{"compound": "free-standing ZrO2 slab (parent phase: polar orthorhombic Pca21, orientation: (011), cation layers: 10)", "system": "polar axis [001], no adsorbates", "method": "r2SCAN on r2SCAN+rVV10 geometries", "remark": "not checked against measurements; it may have no barrier to the lower form; only metastable", "vacuum level at the polarization's positive face minus that at its negative face [eV]": -1.92}
{"compound": "free-standing Hf0.5Zr0.5O2 slab (parent phase: polar orthorhombic Pca21, orientation: (001), cation layers: 6)", "system": "polar axis ∥ c, alternating Hf/Zr planes, 2 NH3 added per face per 26 Å², +/− faces from as-cut P", "method": "r2SCAN+rVV10", "remark": "not checked against measurements; the film left that phase as it relaxed, and what it became depends on the search; sensitive to the arrangement of H", "vacuum level at the polarization's positive face minus that at its negative face [eV]": -0.01}